When a Zn atom (bonded to 3 O at 1.84 to 1.91 Å) in low-density amorphous InGaZnO₄ (4.75 g/cm³) (quenched, defect-free, sample ID 3) is calculated with r2SCAN with semicore states (remark: such values missed their lab check; a learned potential made the glass), the C_Q(⁶⁷Zn) is 52.9 MHz.

When a Zn atom (bonded to 4 O; 3.89 Å from the defect) at interstitial H (charge +1; as a hydroxyl; nearest metals Ga at 2.2 Å, Zn at 2.4 Å, Zn at 2.5 Å, Zn at 2.6 Å and Ga at 2.7 Å) in amorphous gallium zinc oxide with an atomic Ga:Zn ratio of 1:1 is calculated with r2SCAN meta-GGA (remark: such values missed their lab check; a learned potential made the glass), the C_Q(⁶⁷Zn) is 9.6 MHz and the quadrupolar asymmetry is 0.06.

We ran r2SCAN with semicore states on a Zn atom (bonded to 4 O at 1.92 to 2.04 Å) in amorphous In-Ga-Zn oxide (In:Ga:Zn = 1:2:1) (defect-free, quenched sample 3) (remark: such values missed their lab check; a learned potential made the glass) and found that its C_Q(⁶⁷Zn) is 15.9 MHz.

When a Zn atom (bonded to 4 O; 3.43 Å from the defect) at an O vacancy holding one H (charge +1; as H on metal; the missing O was bonded to 2 In and 2 Zn; nearest metals Zn at 2.0 Å, Zn at 2.1 Å, In at 2.1 Å, In at 2.4 Å and Zn at 3.4 Å) in amorphous indium zinc oxide with an atomic In:Zn ratio of 1:2 is calculated with LAK on r2SCAN geometries (remark: such values missed their lab check; a learned potential made the glass; the sign means little, as η is near 1), the C_Q(⁶⁷Zn) is -16.6 MHz.